WLuO<sub>4</sub> (P2/c), at 20 GPa | AM05 | electronic DOS in a window of about ±0.4 eV centered on the Fermi energy 0.465 states/eV per atom
HgMgO<sub>2</sub> (R-3m) | GGA-PBEsol | hole effective mass m<sub>h</sub>* harmonically averaged over directions 1.302 m_e | G<sub>H</sub> 27.91 GPa | modulus of elasticity (Hill average) 76.89 GPa | elastic stiffness coefficient c<sub>11</sub> 145.9 GPa | elastic stiffness coefficient c<sub>12</sub> 49.39 GPa